With PBEsol on HSE06 geometries, we obtain for a nearest-neighbor Be(Al)–Ti(Al) pair in wurtzite aluminum nitride (charge +1, spin 1/2, about Cs symmetry, nucleus: Al with 4 N at 1.87 to 1.89 Å, 1.89 Å from the atom with the most spin) (remark: the isotropic part lacks core polarization) a ²⁷Al isotropic hyperfine coupling constant of -21.9 MHz and an axial part b of the aluminum-27 hyperfine interaction (A∥ = A_iso + 2b) of 0.85 MHz.
Calculations on Pt(i) in alpha-aluminum oxide [R-3c] (charge +1, spin 1/2, about C1 symmetry, nucleus: Al with 6 O at 1.84 to 2.01 Å, 4.0 Å from the atom with the most spin) with r²SCAN on HSE06 geometries (remark: the isotropic part lacks core polarization) yield a ²⁷Al isotropic hyperfine coupling constant of 13.6 MHz and an axial part b of the aluminum-27 hyperfine interaction (A∥ = A_iso + 2b) of 1.43 MHz.